Calculated properties

With HSE06 + Boltzmann transport with a constant mean free path, we obtain for tetragonal Ru<sub>5</sub>Ta<sub>3</sub>B<sub>2</sub> (P4/mbm) (r2SCAN-relaxed structure) (remark: not checked against measurements) a relative resistivity change in a transverse magnetic field (orbital effect, averaged over three axes, B times mean free path of 100 T nm) of 0.22 %, a relative resistivity change in a transverse magnetic field (orbital effect, averaged over three axes, B times mean free path of 1000 T nm) of 14 %, an ordinary (orbital) longitudinal magnetoresistance averaged over three axes at a field–mean-free-path product of 100 T nm of 0.33 % and an ordinary (orbital) longitudinal magnetoresistance averaged over three axes at a field–mean-free-path product of 1000 T nm of 27 %.

With LAK + Boltzmann transport with a constant mean free path, we obtain for CoSb2 (Pnnm) (r2SCAN structure, axes c < a < b) (remark: not checked against measurements) a relative resistivity change in a transverse magnetic field (orbital effect, averaged over three axes, B times mean free path of 100 T nm) of 0.64 %, a relative resistivity change in a transverse magnetic field (orbital effect, averaged over three axes, B times mean free path of 1000 T nm) of 24 %, an ordinary (orbital) longitudinal magnetoresistance averaged over three axes at a field–mean-free-path product of 100 T nm of 0.18 % and an ordinary (orbital) longitudinal magnetoresistance averaged over three axes at a field–mean-free-path product of 1000 T nm of 10 %.

With PBEsol + Boltzmann transport with a constant mean free path, we obtain for cubic PdHf<sub>2</sub> (Fd-3m) (r2SCAN-relaxed structure) (remark: not checked against measurements; it has a gap, or nearly one, in some functional, so may be no metal) a relative resistivity change in a transverse magnetic field (orbital effect, averaged over three axes, B times mean free path of 100 T nm) of 2.6 %, a relative resistivity change in a transverse magnetic field (orbital effect, averaged over three axes, B times mean free path of 1000 T nm) of 47 %, an ordinary (orbital) longitudinal magnetoresistance averaged over three axes at a field–mean-free-path product of 100 T nm of 1.2 % and an ordinary (orbital) longitudinal magnetoresistance averaged over three axes at a field–mean-free-path product of 1000 T nm of 13 %.

With PBEsol + Boltzmann transport with a constant mean free path, we obtain for BaRu4Sb12 (Im-3) (r2SCAN structure) (remark: not checked against measurements) a relative resistivity change in a transverse magnetic field (orbital effect, averaged over three axes, B times mean free path of 100 T nm) of 4.3 %, a relative resistivity change in a transverse magnetic field (orbital effect, averaged over three axes, B times mean free path of 1000 T nm) of 86 %, an ordinary (orbital) longitudinal magnetoresistance averaged over three axes at a field–mean-free-path product of 100 T nm of 1.5 % and an ordinary (orbital) longitudinal magnetoresistance averaged over three axes at a field–mean-free-path product of 1000 T nm of 19 %.

Calculations on tetragonal Rh<sub>4</sub>Ba<sub>3</sub>Ge<sub>16</sub> (I4/mmm) (r2SCAN-relaxed structure) with r²SCAN with spin–orbit coupling + Boltzmann transport with a constant mean free path (remark: not checked against measurements) yield a relative resistivity change in a transverse magnetic field (orbital effect, averaged over three axes, B times mean free path of 100 T nm) of 7.5 %, a relative resistivity change in a transverse magnetic field (orbital effect, averaged over three axes, B times mean free path of 1000 T nm) of 160 %, an ordinary (orbital) longitudinal magnetoresistance averaged over three axes at a field–mean-free-path product of 100 T nm of 2.9 % and an ordinary (orbital) longitudinal magnetoresistance averaged over three axes at a field–mean-free-path product of 1000 T nm of 35 %.

With LAK + Boltzmann transport with a constant mean free path, we obtain for Ba (Im-3m) (r2SCAN structure) (remark: not checked against measurements; the structure isn't fully relaxed) a relative resistivity change in a transverse magnetic field (orbital effect, averaged over three axes, B times mean free path of 100 T nm) of 0.50 %, a relative resistivity change in a transverse magnetic field (orbital effect, averaged over three axes, B times mean free path of 1000 T nm) of 28 %, an ordinary (orbital) longitudinal magnetoresistance averaged over three axes at a field–mean-free-path product of 100 T nm of 0.33 % and an ordinary (orbital) longitudinal magnetoresistance averaged over three axes at a field–mean-free-path product of 1000 T nm of 16 %.

Calculations on orthorhombic InAuSr (Pnma) (r2SCAN-relaxed structure, b < a < c) with r²SCAN with spin–orbit coupling + Boltzmann transport with a constant mean free path (remark: not checked against measurements) yield a relative resistivity change in a transverse magnetic field (orbital effect, averaged over three axes, B times mean free path of 100 T nm) of 2.6 %, a relative resistivity change in a transverse magnetic field (orbital effect, averaged over three axes, B times mean free path of 1000 T nm) of 63 %, an ordinary (orbital) longitudinal magnetoresistance averaged over three axes at a field–mean-free-path product of 100 T nm of 0.97 % and an ordinary (orbital) longitudinal magnetoresistance averaged over three axes at a field–mean-free-path product of 1000 T nm of 19 %.

With r²SCAN with spin–orbit coupling + Boltzmann transport with a constant mean free path, we obtain for cubic Pt<sub>2</sub>Li (Fd-3m) (r2SCAN-relaxed structure) (remark: not checked against measurements) a relative resistivity change in a transverse magnetic field (orbital effect, averaged over three axes, B times mean free path of 100 T nm) of 0.90 %, a relative resistivity change in a transverse magnetic field (orbital effect, averaged over three axes, B times mean free path of 1000 T nm) of 31 %, an ordinary (orbital) longitudinal magnetoresistance averaged over three axes at a field–mean-free-path product of 100 T nm of 0.48 % and an ordinary (orbital) longitudinal magnetoresistance averaged over three axes at a field–mean-free-path product of 1000 T nm of 12 %.

Calculations on orthorhombic GaNi<sub>2</sub>Lu<sub>6</sub> (Immm) (r2SCAN-relaxed structure, a < b < c) with LAK + Boltzmann transport with a constant mean free path (remark: not checked against measurements) yield a relative resistivity change in a transverse magnetic field (orbital effect, averaged over three axes, B times mean free path of 100 T nm) of 4.4 %, a relative resistivity change in a transverse magnetic field (orbital effect, averaged over three axes, B times mean free path of 1000 T nm) of 110 %, an ordinary (orbital) longitudinal magnetoresistance averaged over three axes at a field–mean-free-path product of 100 T nm of 2.2 % and an ordinary (orbital) longitudinal magnetoresistance averaged over three axes at a field–mean-free-path product of 1000 T nm of 33 %.

With r²SCAN + Boltzmann transport with a constant mean free path, we obtain for orthorhombic Re<sub>2</sub>Sc<sub>5</sub>C<sub>7</sub> (Cmmm) (r2SCAN-optimized geometry with lattice parameters c < a < b) (remark: not checked against measurements) a relative resistivity change in a transverse magnetic field (orbital effect, averaged over three axes, B times mean free path of 100 T nm) of 1.7 %, a relative resistivity change in a transverse magnetic field (orbital effect, averaged over three axes, B times mean free path of 1000 T nm) of 53 %, an ordinary (orbital) longitudinal magnetoresistance averaged over three axes at a field–mean-free-path product of 100 T nm of 0.91 % and an ordinary (orbital) longitudinal magnetoresistance averaged over three axes at a field–mean-free-path product of 1000 T nm of 20 %.

With HSE06 + Boltzmann transport with a constant mean free path, we obtain for antiperovskite AlSc<sub>3</sub>C (Pm-3m) (r2SCAN-relaxed structure) (remark: not checked against measurements; its Fermi surface is small, so slight doping could change this greatly) a relative resistivity change in a transverse magnetic field (orbital effect, averaged over three axes, B times mean free path of 100 T nm) of 4.4 %, a relative resistivity change in a transverse magnetic field (orbital effect, averaged over three axes, B times mean free path of 1000 T nm) of 170 %, an ordinary (orbital) longitudinal magnetoresistance averaged over three axes at a field–mean-free-path product of 100 T nm of 0.96 % and an ordinary (orbital) longitudinal magnetoresistance averaged over three axes at a field–mean-free-path product of 1000 T nm of 9.2 %.

Calculations on hexagonal SnAl<sub>5</sub>Ba<sub>5</sub> (P-6m2) (r2SCAN-relaxed structure) with HSE06 + Boltzmann transport with a constant mean free path (remark: not checked against measurements) yield a relative resistivity change in a transverse magnetic field (orbital effect, averaged over three axes, B times mean free path of 100 T nm) of 0.99 %, a relative resistivity change in a transverse magnetic field (orbital effect, averaged over three axes, B times mean free path of 1000 T nm) of 28 %, an ordinary (orbital) longitudinal magnetoresistance averaged over three axes at a field–mean-free-path product of 100 T nm of 0.17 % and an ordinary (orbital) longitudinal magnetoresistance averaged over three axes at a field–mean-free-path product of 1000 T nm of 2.7 %.

With r²SCAN with spin–orbit coupling + Boltzmann transport with a constant mean free path, we obtain for Au3Cd5 (I4/mcm) (r2SCAN structure) (remark: not checked against measurements) a relative resistivity change in a transverse magnetic field (orbital effect, averaged over three axes, B times mean free path of 100 T nm) of 3.7 %, a relative resistivity change in a transverse magnetic field (orbital effect, averaged over three axes, B times mean free path of 1000 T nm) of 66 %, an ordinary (orbital) longitudinal magnetoresistance averaged over three axes at a field–mean-free-path product of 100 T nm of 2.5 % and an ordinary (orbital) longitudinal magnetoresistance averaged over three axes at a field–mean-free-path product of 1000 T nm of 39 %.

With r²SCAN + Boltzmann transport with a constant mean free path, we obtain for hexagonal Pd<sub>2</sub>Ge (P-62m) (r2SCAN-relaxed structure) (remark: not checked against measurements) a relative resistivity change in a transverse magnetic field (orbital effect, averaged over three axes, B times mean free path of 100 T nm) of 2.4 %, a relative resistivity change in a transverse magnetic field (orbital effect, averaged over three axes, B times mean free path of 1000 T nm) of 55 %, an ordinary (orbital) longitudinal magnetoresistance averaged over three axes at a field–mean-free-path product of 100 T nm of 0.75 % and an ordinary (orbital) longitudinal magnetoresistance averaged over three axes at a field–mean-free-path product of 1000 T nm of 13 %.

With HSE06 + Boltzmann transport with a constant mean free path, we obtain for orthorhombic RhScSi (Pnma) (r2SCAN-relaxed structure, b < a < c) (remark: not checked against measurements) a relative resistivity change in a transverse magnetic field (orbital effect, averaged over three axes, B times mean free path of 100 T nm) of 0.57 %, a relative resistivity change in a transverse magnetic field (orbital effect, averaged over three axes, B times mean free path of 1000 T nm) of 31 %, an ordinary (orbital) longitudinal magnetoresistance averaged over three axes at a field–mean-free-path product of 100 T nm of 0.18 % and an ordinary (orbital) longitudinal magnetoresistance averaged over three axes at a field–mean-free-path product of 1000 T nm of 7.0 %.

With r²SCAN with spin–orbit coupling + Boltzmann transport with a constant mean free path, we obtain for beta-AgMgSb (r2SCAN-relaxed structure) (remark: not checked against measurements) a relative resistivity change in a transverse magnetic field (orbital effect, averaged over three axes, B times mean free path of 100 T nm) of 1.9 %, a relative resistivity change in a transverse magnetic field (orbital effect, averaged over three axes, B times mean free path of 1000 T nm) of 83 %, an ordinary (orbital) longitudinal magnetoresistance averaged over three axes at a field–mean-free-path product of 100 T nm of 0.17 % and an ordinary (orbital) longitudinal magnetoresistance averaged over three axes at a field–mean-free-path product of 1000 T nm of 2.3 %.

Calculations on orthorhombic AgBa (Pnma) (r2SCAN-relaxed structure, b < c < a) with r²SCAN with spin–orbit coupling + Boltzmann transport with a constant mean free path (remark: not checked against measurements) yield a relative resistivity change in a transverse magnetic field (orbital effect, averaged over three axes, B times mean free path of 100 T nm) of 3.5 %, a relative resistivity change in a transverse magnetic field (orbital effect, averaged over three axes, B times mean free path of 1000 T nm) of 96 %, an ordinary (orbital) longitudinal magnetoresistance averaged over three axes at a field–mean-free-path product of 100 T nm of 1.4 % and an ordinary (orbital) longitudinal magnetoresistance averaged over three axes at a field–mean-free-path product of 1000 T nm of 25 %.

With r²SCAN + Boltzmann transport with a constant mean free path, we obtain for Ag3Sb (Pmmn) (r2SCAN structure, axes a < c < b) (remark: not checked against measurements) a relative resistivity change in a transverse magnetic field (orbital effect, averaged over three axes, B times mean free path of 100 T nm) of 3.9 %, a relative resistivity change in a transverse magnetic field (orbital effect, averaged over three axes, B times mean free path of 1000 T nm) of 100 %, an ordinary (orbital) longitudinal magnetoresistance averaged over three axes at a field–mean-free-path product of 100 T nm of 1.6 % and an ordinary (orbital) longitudinal magnetoresistance averaged over three axes at a field–mean-free-path product of 1000 T nm of 27 %.

Calculations on cubic Be<sub>2</sub>Nb (Fd-3m) (r2SCAN-relaxed structure) with HSE06 + Boltzmann transport with a constant mean free path (remark: not checked against measurements) yield a relative resistivity change in a transverse magnetic field (orbital effect, averaged over three axes, B times mean free path of 100 T nm) of 1.3 %, a relative resistivity change in a transverse magnetic field (orbital effect, averaged over three axes, B times mean free path of 1000 T nm) of 55 %, an ordinary (orbital) longitudinal magnetoresistance averaged over three axes at a field–mean-free-path product of 100 T nm of 0.89 % and an ordinary (orbital) longitudinal magnetoresistance averaged over three axes at a field–mean-free-path product of 1000 T nm of 21 %.

Calculations on γ-NiZrH<sub>3</sub> (at the r2SCAN equilibrium geometry, lattice constants ordered a < c < b) with LAK + Boltzmann transport with a constant mean free path (remark: not checked against measurements) yield a relative resistivity change in a transverse magnetic field (orbital effect, averaged over three axes, B times mean free path of 100 T nm) of 0.58 %, a relative resistivity change in a transverse magnetic field (orbital effect, averaged over three axes, B times mean free path of 1000 T nm) of 20 %, an ordinary (orbital) longitudinal magnetoresistance averaged over three axes at a field–mean-free-path product of 100 T nm of 0.16 % and an ordinary (orbital) longitudinal magnetoresistance averaged over three axes at a field–mean-free-path product of 1000 T nm of 5.6 %.

With LAK + Boltzmann transport with a constant mean free path, we obtain for cubic Laves phase Pt<sub>2</sub>Y (r2SCAN-relaxed structure) (remark: not checked against measurements) a relative resistivity change in a transverse magnetic field (orbital effect, averaged over three axes, B times mean free path of 100 T nm) of 1.4 %, a relative resistivity change in a transverse magnetic field (orbital effect, averaged over three axes, B times mean free path of 1000 T nm) of 53 %, an ordinary (orbital) longitudinal magnetoresistance averaged over three axes at a field–mean-free-path product of 100 T nm of 0.45 % and an ordinary (orbital) longitudinal magnetoresistance averaged over three axes at a field–mean-free-path product of 1000 T nm of 9.4 %.

Calculations on tetragonal CuTi<sub>2</sub> (I4/mmm) (r2SCAN-relaxed structure) with PBEsol + Boltzmann transport with a constant mean free path (remark: not checked against measurements) yield a relative resistivity change in a transverse magnetic field (orbital effect, averaged over three axes, B times mean free path of 100 T nm) of 0.83 %, a relative resistivity change in a transverse magnetic field (orbital effect, averaged over three axes, B times mean free path of 1000 T nm) of 31 %, an ordinary (orbital) longitudinal magnetoresistance averaged over three axes at a field–mean-free-path product of 100 T nm of 0.52 % and an ordinary (orbital) longitudinal magnetoresistance averaged over three axes at a field–mean-free-path product of 1000 T nm of 16 %.

With r²SCAN with spin–orbit coupling + Boltzmann transport with a constant mean free path, we obtain for orthorhombic PdIrB (Fdd2) (r2SCAN-optimized geometry with lattice parameters c < a < b) (remark: not checked against measurements) a relative resistivity change in a transverse magnetic field (orbital effect, averaged over three axes, B times mean free path of 100 T nm) of 1.5 %, a relative resistivity change in a transverse magnetic field (orbital effect, averaged over three axes, B times mean free path of 1000 T nm) of 47 %, an ordinary (orbital) longitudinal magnetoresistance averaged over three axes at a field–mean-free-path product of 100 T nm of 0.83 % and an ordinary (orbital) longitudinal magnetoresistance averaged over three axes at a field–mean-free-path product of 1000 T nm of 19 %.

With r²SCAN + Boltzmann transport with a constant mean free path, we obtain for LaNiSi2 (Cmcm) (r2SCAN structure, axes c < a < b) (remark: not checked against measurements) a relative resistivity change in a transverse magnetic field (orbital effect, averaged over three axes, B times mean free path of 100 T nm) of 2.1 %, a relative resistivity change in a transverse magnetic field (orbital effect, averaged over three axes, B times mean free path of 1000 T nm) of 44 %, an ordinary (orbital) longitudinal magnetoresistance averaged over three axes at a field–mean-free-path product of 100 T nm of 0.95 % and an ordinary (orbital) longitudinal magnetoresistance averaged over three axes at a field–mean-free-path product of 1000 T nm of 17 %.

With r²SCAN + Boltzmann transport with a constant mean free path, we obtain for hexagonal AlPdLu (P-62m) (r2SCAN-relaxed structure) (remark: not checked against measurements) a relative resistivity change in a transverse magnetic field (orbital effect, averaged over three axes, B times mean free path of 100 T nm) of 2.4 %, a relative resistivity change in a transverse magnetic field (orbital effect, averaged over three axes, B times mean free path of 1000 T nm) of 57 %, an ordinary (orbital) longitudinal magnetoresistance averaged over three axes at a field–mean-free-path product of 100 T nm of 1.3 % and an ordinary (orbital) longitudinal magnetoresistance averaged over three axes at a field–mean-free-path product of 1000 T nm of 25 %.

With r²SCAN + Boltzmann transport with a constant mean free path, we obtain for tetragonal SnNi<sub>2</sub>Sc<sub>2</sub> (P4/mbm) (r2SCAN-relaxed structure) (remark: not checked against measurements) a relative resistivity change in a transverse magnetic field (orbital effect, averaged over three axes, B times mean free path of 100 T nm) of 1.0 %, a relative resistivity change in a transverse magnetic field (orbital effect, averaged over three axes, B times mean free path of 1000 T nm) of 30 %, an ordinary (orbital) longitudinal magnetoresistance averaged over three axes at a field–mean-free-path product of 100 T nm of 0.37 % and an ordinary (orbital) longitudinal magnetoresistance averaged over three axes at a field–mean-free-path product of 1000 T nm of 6.5 %.

Calculations on B2 AgMg (Pm-3m) (r2SCAN-relaxed structure) with PBEsol + Boltzmann transport with a constant mean free path (remark: not checked against measurements) yield a relative resistivity change in a transverse magnetic field (orbital effect, averaged over three axes, B times mean free path of 100 T nm) of 0.45 %, a relative resistivity change in a transverse magnetic field (orbital effect, averaged over three axes, B times mean free path of 1000 T nm) of 17 %, an ordinary (orbital) longitudinal magnetoresistance averaged over three axes at a field–mean-free-path product of 100 T nm of 0.18 % and an ordinary (orbital) longitudinal magnetoresistance averaged over three axes at a field–mean-free-path product of 1000 T nm of 6.5 %.

Calculations on RhBe (Pm-3m) (r2SCAN structure) with PBEsol + Boltzmann transport with a constant mean free path (remark: not checked against measurements) yield a relative resistivity change in a transverse magnetic field (orbital effect, averaged over three axes, B times mean free path of 100 T nm) of 0.24 %, a relative resistivity change in a transverse magnetic field (orbital effect, averaged over three axes, B times mean free path of 1000 T nm) of 11 %, an ordinary (orbital) longitudinal magnetoresistance averaged over three axes at a field–mean-free-path product of 100 T nm of 0.055 % and an ordinary (orbital) longitudinal magnetoresistance averaged over three axes at a field–mean-free-path product of 1000 T nm of 1.7 %.

With LAK + Boltzmann transport with a constant mean free path, we obtain for klockmannite CuSe (P63/mmc) (r2SCAN structure) (remark: not checked against measurements) a relative resistivity change in a transverse magnetic field (orbital effect, averaged over three axes, B times mean free path of 100 T nm) of 0.98 %, a relative resistivity change in a transverse magnetic field (orbital effect, averaged over three axes, B times mean free path of 1000 T nm) of 32 %, an ordinary (orbital) longitudinal magnetoresistance averaged over three axes at a field–mean-free-path product of 100 T nm of 0.43 % and an ordinary (orbital) longitudinal magnetoresistance averaged over three axes at a field–mean-free-path product of 1000 T nm of 4.8 %.

Calculations on orthorhombic NiTaP<sub>2</sub> (Pnma) (r2SCAN-relaxed structure, b < a < c) with HSE06 + Boltzmann transport with a constant mean free path (remark: not checked against measurements) yield a relative resistivity change in a transverse magnetic field (orbital effect, averaged over three axes, B times mean free path of 100 T nm) of 1.6 %, a relative resistivity change in a transverse magnetic field (orbital effect, averaged over three axes, B times mean free path of 1000 T nm) of 52 %, an ordinary (orbital) longitudinal magnetoresistance averaged over three axes at a field–mean-free-path product of 100 T nm of 0.81 % and an ordinary (orbital) longitudinal magnetoresistance averaged over three axes at a field–mean-free-path product of 1000 T nm of 23 %.

Calculations on hexagonal TlPdLa (P-62m) (r2SCAN-relaxed structure) with r²SCAN with spin–orbit coupling + Boltzmann transport with a constant mean free path (remark: not checked against measurements) yield a relative resistivity change in a transverse magnetic field (orbital effect, averaged over three axes, B times mean free path of 100 T nm) of 2.7 %, a relative resistivity change in a transverse magnetic field (orbital effect, averaged over three axes, B times mean free path of 1000 T nm) of 60 %, an ordinary (orbital) longitudinal magnetoresistance averaged over three axes at a field–mean-free-path product of 100 T nm of 1.2 % and an ordinary (orbital) longitudinal magnetoresistance averaged over three axes at a field–mean-free-path product of 1000 T nm of 21 %.

Calculations on orthorhombic Sn<sub>6</sub>Au<sub>4</sub>K (Fddd) (r2SCAN-relaxed structure, a < b < c) with HSE06 + Boltzmann transport with a constant mean free path (remark: not checked against measurements) yield a relative resistivity change in a transverse magnetic field (orbital effect, averaged over three axes, B times mean free path of 100 T nm) of 7.3 %, a relative resistivity change in a transverse magnetic field (orbital effect, averaged over three axes, B times mean free path of 1000 T nm) of 130 %, an ordinary (orbital) longitudinal magnetoresistance averaged over three axes at a field–mean-free-path product of 100 T nm of 4.0 % and an ordinary (orbital) longitudinal magnetoresistance averaged over three axes at a field–mean-free-path product of 1000 T nm of 39 %.